First-principles data

scalar-relativistic Hartree-Fock run on an isolated pair of neutral Si and Co atoms, lowest electronic state found, head-on collision, by centre-of-mass energy (remark: not checked against measurements) finished: classical turning point at 1000 eV = 0.4544 Å, classical turning point at 3000 eV = 0.3006 Å
HSE06 run on monoclinic ordered Hf₀.₅Zr₀.₅O₂ (space group Pc), vacancy–aluminum defect pair (VO–AlZr), polar orthorhombic phase, Hf and Zr in alternate (001) planes, charge +2, spin 1/2, on the O site with 2 Hf and 2 Zr at a mean 2.19 Å, about C1 symmetry, nucleus: O with 2 Zr at 2.04 to 2.29 Å and 1 Hf at 2.07 Å, 2.61 Å from the atom with the most spin finished: oxygen-17 hyperfine interaction tensor eigenvalue closest to zero = -4.44 MHz, intermediate-magnitude principal value of the ¹⁷O hyperfine tensor = -4.77 MHz, largest-magnitude principal value of the ¹⁷O hyperfine tensor = -39.1 MHz, core-polarization contribution to the ¹⁷O isotropic hyperfine coupling constant = 9.64 MHz
r2SCAN+rVV10 run on single Au atom on free-standing graphene with a six-atom vacancy (one ring removed) whose 6 edge atoms are substituted by O, where the atom settles on the sheet (remark: this method missed its lab check) finished: out-of-plane distance from the center plane of the sheet = 2.34 Å
r2SCAN+rVV10 run on bare non-crystalline InGaZnO₄, surface O atom (bonded to Ga, and to Si of the adsorbate; 0.4 Å above the adsorbate-free surface's top heavy atom) beside reacted SiH3(NMe2) (split into C2H8NSi (on O and Zn) and H (on Ga)), at a coverage of 0.86/nm² (remark: one small patch, and a learned potential made the glass; other products may be lower) finished: oxygen–gallium bond length = 1.82 Å, substrate–adsorbate bond distance d(O–Si) = 1.60 Å
r2SCAN ΔSCF on r2SCAN+rVV10 geometries run on pristine NiAl(110), C atom (bonded to 3 H and C) of intact adsorbed acetic acid, at a coverage of 1.08/nm² (remark: its lab check passed, but had no case like this; at best metastable, as a reacted form is lower; the hole is probably overscreened in this small cell; a charge-transfer final state, so the main line may lie higher) finished: C 1s core-level binding energy relative to E_F (calibrated against one experimental peak) = 286.43 eV
transition-state theory on r2SCAN-D4//PBE0-D3(BJ) run on gas-phase reaction InH2Me → InH + CH4 (remark: not checked against measurements) finished: log10 of the high-pressure-limit unimolecular rate constant k∞ in s⁻¹ at 200 °C = -10.2, log10 of the high-pressure-limit unimolecular rate constant k∞ in s⁻¹ at 300 °C = -6.0, log10 of the high-pressure-limit unimolecular rate constant k∞ in s⁻¹ at 400 °C = -3.1
r2SCAN run on amorphous In-Ga-Zn-O (In:Ga:Zn = 4:1:1), H atom (of a hydroxyl; nearest O at 0.977 and 1.87 Å; its O has Ga at 1.90 Å (which has 4 O), Zn at 2.10 Å (5 O)) at interstitial H (charge -1; as a hydroxyl; nearest metals Ga at 2.3 Å, In at 2.4 Å, In at 2.6 Å, Zn at 2.7 Å and In at 2.7 Å) (remark: such values missed their lab check, which had only other elements; a learned potential made the glass; metals trap two of the electrons, and in HSE06 such forms are almost never as stable as charge +1) finished: ²H NMR quadrupolar coupling parameter C_Q = 0.251 MHz, EFG asymmetry parameter η = 0.04
LAK on r2SCAN geometries run on amorphous Ga2O3, O atom (bonded to 3 Ga at 1.85 to 1.90 Å) (the higher in coupling of 2 such), defect-free, quenched sample 3 (remark: such values missed their lab check; a learned potential made the glass) finished: ¹⁷O quadrupolar coupling constant C_Q = 5.06 MHz
r2SCAN+rVV10 run on clean 2×1-reconstructed Si(001) surface, band of the antisymmetric Si-Cl stretch of Cl bonded to Si (2 modes per cell) at the reacting site after the step SiHCl3(g) → SiCl3* + H* (at the two atoms of one dimer (bare Si and bare Si)), computational cell 2.4 nm² in area (remark: not checked against measurements; this method's intensities are noisy on Si and Ge, and weak ones by twofold or more; the product may have lower forms) finished: integrated IR absorption intensity per cell, polarised along the surface normal = 48 km/mol
r2SCAN+rVV10 run on polar orthorhombic Hf₀.₅Zr₀.₅O₂ (space group 29) with a cation-site Si fraction of 3.12%, stress-free, one SQS (Zr₁₆Hf₁₅SiO₆₄), homogeneous switching, polar layers become spacers and spacers become polar (remark: not checked against measurements; another path to the same state is lower) finished: switching barrier E_b = 79.7 meV per formula unit
PBEsol run on Si0.5Ge0.5(100)-(2×1), with one H on each dimer atom, band of the symmetric Hf-Cl stretch of Cl bonded to Hf (one mode per cell) at the reacting site after the step Si-H* + HfCl4 → Si-HfCl3* + HCl, 1.2 nm² cell (remark: not checked against measurements; one random arrangement of the alloy; the product may have lower forms) finished: integrated IR absorption intensity per cell, polarised along the surface normal = 2.2 km/mol
B2GP-PLYP-D3(BJ)//ωB97X-D3(BJ) run on Br⁻ + CBr⁺ ion-pair channel of gas-phase CBr₂ under electron impact (remark: not checked against measurements) finished: 0 K thermochemical limit for the reaction = 8.11 eV